First-principles data

LuScFe$_{4}$ in F-43m was studied in r2SCAN, where its magnetization M equals 1.18 μB/atom. LiCe2Cu2Si3 in Cmcm was studied in r2SCAN, where its magnetization M equals 0.00 μB/atom. Cr$_{2}$(HF$_{2}$)F$_{5}$ in Aem2 was studied in r2SCAN+U, where its magnetization M equals 0.00 μB/atom. Within r2SCAN+U, Pb$_{4}$Fe$_{5}$O$_{11}$ in I-4 is found to have a magnetization M of 0.00 μB/atom. CuZnAlCrSe$_{4}$ in C2 was studied in r2SCAN+rVV10, where its magnetization M equals 0.50 μB/atom. MoNiB in Pnma was studied in r2SCAN, where its magnetization M equals 0.00 μB/atom. Within r2SCAN, Li$_{3}$CuMo$_{2}$O$_{8}$ in R-3m is found to have a magnetization M of 0.00 μB/atom. ScPd$_{2}$Ag in Fm-3m was studied in PBE, where its magnetization M equals 0.00 μB/atom. Within r2SCAN, cubic ThTaN$_{3}$ is found to have a magnetization M of 0.00 μB/atom. Co$_{2}$NbO$_{6}$ in P4$_{2}$/mnm was studied in r2SCAN, where its magnetization M equals 0.11 μB/atom. CuMnO2 in C2/c was studied in r2SCAN+U, where its magnetization M equals 0.00 μB/atom. CaCl2 in Pbca was studied in r2SCAN+rVV10, where its magnetization M equals 0.00 μB/atom. Within r2SCAN, Li$_{4}$CuSeO$_{6}$ in C2/m is found to have a magnetization M of 0.00 μB/atom. Cs2NiI6 in Fm-3m was studied in r2SCAN+rVV10, where its magnetization M equals 0.00 μB/atom. Within r2SCAN, LuMgAl in Imma is found to have a magnetization M of 0.00 μB/atom. Within r2SCAN+U, Ac$_{2}$NiMnO$_{6}$ in I4/m is found to have a magnetization M of 0.50 μB/atom. Pb$_{6}$Mn$_{6}$O$_{19}$ in R-3m was studied in r2SCAN+U, where its magnetization M equals 0.52 μB/atom. Ba$_{3}$MgN in P6$_{3}$/mmc was studied in r2SCAN, where its magnetization M equals 0.12 μB/atom. Within r2SCAN, CaCoO$_{3}$ in Fdd2 is found to have a magnetization M of 0.00 μB/atom. Within r2SCAN+U, NaMn$_{2}$O$_{4}$ in Cmcm is found to have a magnetization M of 0.00 μB/atom. Within r2SCAN, Ca$_{6}$Cu$_{2}$Sn$_{7}$ in C2/m is found to have a magnetization M of 0.00 μB/atom. Fe$_{7}$RhN in I-4m2 was studied in r2SCAN, where its magnetization M equals 2.29 μB/atom. Within r2SCAN, TmMg$_{3}$ in Pm-3m (remark: 4f moments left out) is found to have a magnetization M of 0.00 μB/atom. Rb$_{2}$MnO$_{3}$ in C2/c was studied in r2SCAN+U, where its magnetization M equals 0.00 μB/atom.